Calculated properties

Experiment gives unstrained CuInTe2 (chalcopyrite, I-42d) a band gap of 0.95 eV (298 K). When CuInTe₂ (I4̄2d, No. 122) (-1% biaxial strain in the (110) plane) is calculated with DFT (r2SCAN), the theoretical energy gap is 0.44 eV.
We ran hybrid DFT (HSE06) on CsH₂SI (Pmma, No. 51) (remark: doubtful: it relaxed to a cell whose proportions differ from the given one's by over 8%) and found that its theoretical energy gap is 4.80 eV.
When CuCdAlSe₃ (Cm, No. 8) (on the lattice of CuCdAlS3) is calculated with WC, the theoretical energy gap is 0.68 eV.
We ran DFT (r2SCAN) on AlB₄N₅ (Imm2, No. 44) (+2% biaxial strain in the (001) plane, other dimensions held) and found that its theoretical energy gap is 3.78 eV.
We ran DD-PBE0 on ordered Al₁.₅In₀.₅S₃ (R3, No. 146) and found that its theoretical energy gap is 3.13 eV.
When MgMnCo₂ (P4/mmm, No. 123) is calculated with DFT (LDA), the theoretical energy gap is 0.00 eV.
We ran hybrid DFT (HSE06) on NaCaSb (F4̄3m, No. 216) and found that its theoretical energy gap is 2.20 eV.
When ordered In₀.₆Al₀.₄As (R3m, No. 160) is calculated with r²SCANh, the theoretical energy gap is 1.17 eV.
We ran MS-B86bl on Ti3Si (Pm-3m) and found that its theoretical energy gap is 0.00 eV.
When AuGaSiSe4 (I-4) is calculated with DFT-PBEsol, the theoretical energy gap is 1.07 eV.
When CdSnSe₂ (P4/mmm, No. 123) is calculated with HSEsol, the theoretical energy gap is 0.00 eV.
When Ca2Ag3 (Immm) is calculated with HSE12s, the theoretical energy gap is 0.00 eV.